Computed values

Compound; Symmetry; System; Functional; Remark; Mean electron effective mass [m_e]; experimental value
CsRbAuP; Ama2; -; BLYP; -; 0.33; -
tetragonal WO₃; P4/nmm; -; PBEsol; doubtful; 0.24; WO3 (P21/c): electron mass 0.9 m_e (298 K, approximate value)
PbAtI; Cm; -; r2SCAN; -; 0.28; -
monoclinic ZnCd₂In₃P₃Se₃; Cm; -; PBEsol; -; 0.05; -
monoclinic ordered Ba₀.₅Sr₀.₅AgSbSe₃; Pm; -; r2SCAN; -; 0.27; -
rhombohedral Cu₂SnCl₆; R3; 2D sheet, 4 layers; rVV10; doubtful: the gap is so narrow that the bands may be inverted; 0.26; -
tetragonal AgAlSiTe₄; I4̄; -; r2SCAN; -; 0.49; -
monoclinic Hg₂Mg₃ZnSSe₅; Cm; -; PBEsol; -; 0.11; -
orthorhombic Cs₂AgAuCl₄F₂; Fmmm; -; r2SCAN; doubtful: two programs disagree under PBEsol; 0.67; -
CsNiC2N2Br; I4/mmm; -; PBEsol; doubtful; 0.52; -
monoclinic ordered CdSe₀.₂₅S₀.₅Te₀.₂₅; Cm; -; r2SCAN; -; 0.12; -
monoclinic TlHClBr; Cm; -; HLE17; -; 0.75; -
tetragonal BaPb₃SeS₃; I4/mmm; -; PBEsol; -; 0.15; -
monoclinic As₂S₂Se; P2₁/c; 2D sheet, 1 layer; HSE06+D3; -; 0.67; -
orthorhombic ScAsO₄; Cmcm; -; r2SCAN; -; 0.79; -
monoclinic NaLi₂Ca₆N₃Te₃; C2/m; -; PBEsol; doubtful: the gap is so narrow that the bands may be inverted; 0.28; -
Nb2O5; P21/m; -; MS1; doubtful; 1.03; Nb2O5 (phase not stated): electron mass 3 m_e (density-of-states)
orthorhombic CaY₂O₄; Cmcm; -; LDA; -; 0.81; -
tetragonal Cu₄LaSb₃O₄S₂Se₂; I4mm; -; vdW-DF-cx; doubtful: the gap is so narrow that the bands may be inverted; 0.17; -
Rb2AgAuH6; I4/mmm; -; HISS; -; 0.77; -
Li2UBr6; P-31c; sheet, 1 layer; LDA+U; "not the ground state; doubtful"; 6.35; -
Cs2KIrH6; Fm-3m; -; LDA; -; 0.77; -
GaSeF; Pnnm; -; OFR2; -; 0.28; -
monoclinic ordered WS₁.₅Te₀.₅; P2/m; 2D sheet, 3 layers; rVV10; doubtful; 0.59; -